Mg4BeSi10O25 [Ccc2] by DFT-r2SCAN → crystal density 2.36 g/cm3, decomposition energy (negative if stable) 42 meV/atom, energy of cohesion 6.21 eV atom⁻¹
NaAcTe2 [R-3m] by DFT-HSE06 → net magnetization 0.0 Bohr magnetons per atom
K2PtCl6-type thallium zirconium chloride by DFT-r2SCAN → crystal density 4.64 g/cm3, decomposition energy (negative if stable) -81 meV/atom, energy of cohesion 3.73 eV atom⁻¹ [measured: density 4.65 g/cm³]
marcasite-type osmium diphosphide by DFT-r2SCAN → optical dielectric constant 16.17, minimum optical phonon frequency at q = 0 157 1/cm, top of the phonon spectrum at Γ with the LO–TO correction applied 538 1/cm
LiPd [R-3m], wavelength: 633, thickness: 10 by DFT-r2SCAN → lowest principal plasma energy 3.42 eV, reflectance at 633 nm 59 %, −Re(ε)/Im(ε) at a wavelength of 633 nm 0.62, CIELAB L* 80, a* 0.00, b* (yellowness/blueness) 3
CeNi4Ga [Cmmm] by phonons alone in PBEsol, at 300 K → electron mean free path at room temperature 4.6 nm
LaAuGeH [P-3m1] by DFT-r2SCAN → unscreened plasma frequency ωp from the r²SCAN functional 3.36 eV, 300 K resistivity of 8-nm-wide square nanowires calculated with the r²SCAN functional 96.7 uOhm cm, phonon-limited resistivity at 77 K from the Ziman formula (r2SCAN) 17.32 uOhm cm, phonon-limited (1/ρ)(dρ/dT) at room temperature from r2SCAN 0.35 % per K, τ_Drude (300 K, r2SCAN) 5.5 fs, maximum-to-minimum directional resistivity ratio from the r²SCAN functional 1.73
TiTcRuSb [P4/nmm] by r2SCAN+rVV10 → crystal density 10.00 g/cm3, decomposition energy (negative if stable) -37 meV/atom, energy of cohesion 5.79 eV atom⁻¹, total density of states (TDOS) at EF 0.04 per eV per atom
NaCl-type lanthanum arsenide by DFT-HSE06 → formation energy per atom -1.8 eV atom⁻¹ [measured: formation enthalpy -73 kcal/mol (NaCl structure)]
TlAgSe [Cmce] by r2SCAN+rVV10 (remark: without LO-TO splitting) → highest Γ-point phonon frequency 149 1/cm
PbNb2S4 [R-3m] by DFT-r2SCAN → crystal density 5.82 g/cm3, energy of cohesion 5.04 eV atom⁻¹, total density of states (TDOS) at EF 0.587 per eV per atom
Tm4RuHg2Tl [P4/mmm] by PBEsol, quasi-harmonic to first order → average linear thermal expansion coefficient at room temperature (PBEsol) 14.1 10⁻⁶/K, DFT-PBEsol average linear TEC in the range 300–1000 K 14.3 10⁻⁶/K, thermodynamic Gruneisen parameter γth from PBEsol at room temperature 2.04, thermal pressure coefficient αK_T at room temperature (PBEsol) 3.77 MPa/K